TiCr2 (space group Fd-3m)
functional: OFR2
density of states within about 0.4 eV of the Fermi level: 0.637 states/eV per atom

RbNa2BN2 (space group I4/mmm)
functional: hybrid DFT (HSE06)
formation energy: -0.53 eV per atom

LaAuO (space group P4/nmm)
functional: B3LYP
calculated band gap: 0.97 eV

In3PBi2 (space group P3m1)
functional: DFT (PBEsol)
volume: 33.4 Å³ per atom

NaInCl4 (space group I-4)
functional: DFT (r2SCAN)
lowest optical phonon at the zone centre (negative if imaginary): 35.68 cm⁻¹

Y2PdAg (space group Fm-3m)
functional: DFT (PBEsol)
lowest optical phonon at the zone centre (negative if imaginary): 57.34 cm⁻¹

YCoAl5 (space group P4/mmm)
functional: DFT (PBEsol)
remark: without LO-TO splitting
highest zone-center phonon: 390 cm⁻¹

La5Ta2O12 (space group C2/m)
functional: r2SCAN+D3(BJ)-ATM
formation energy: -3.59 eV per atom